Simulation summary

r2SCAN meta-GGA predicts that Pb2Rh (I4/mcm) has an ε″ (interband, 0.5 eV) of 96, an ε″ (interband, 0.75 eV) of 68, an ε″ (interband, 1 eV) of 50, an ε″ (interband, 1.25 eV) of 44, an ε″ (interband, 1.5 eV) of 29 and an ε″ (interband, 2 eV) of 21.